Computed values

cubic NiMo7 [Im-3m, no. 229], Co_{Ni}, 1 in 4 by TM → DOS within ~0.4 eV of EF 0.851 states/eV per atom, DOS spin polarization near EF -1.00 %, largest atomic spin magnetic moment 1.488 μ_B
Sc5SbTe5 [P-1], neutral Te vacancy (site 2 of 3), 33-atom cell by HSE06 → DOS within ~0.4 eV of EF 0.361 states/eV per atom
Sr2Rh4AgSn3 [P-4m2], neutral Sn vacancy (4-fold site), 30-atom cell by HSE06 → DOS within ~0.4 eV of EF 0.297 states/eV per atom
trigonal CV2 [P-3m1, no. 164] by PBEsol → DOS within ~0.4 eV of EF 0.636 states/eV per atom
tetragonal Pt9Rh2Fe [P4/mmm, no. 123], Zn_{Fe}, 1 in 4 by PBEsol → DOS within ~0.4 eV of EF 1.299 states/eV per atom, DOS spin polarization near EF -2.80 %, net magnetic moment of the simulation cell (spin only) 13.72 μ_B, largest atomic spin magnetic moment 3.269 μ_B
tetragonal Zn4Pt2Rh [I4/mmm, no. 139], neutral V_{Rh}, 28-atom cell by PBEsol → DOS within ~0.4 eV of EF 0.345 states/eV per atom
cubic NiPt7 [Fm-3m, no. 225], neutral B_{i}, 32-atom cell by TM → DOS within ~0.4 eV of EF 1.265 states/eV per atom, DOS spin polarization near EF -22.35 %, largest atomic spin magnetic moment 0.978 μ_B
orthorhombic Si2CGe [Pmm2, no. 25], Sn_{Si} (site 6 of 6), 1 in 24 by LDA → DOS within ~0.4 eV of EF 0.128 states/eV per atom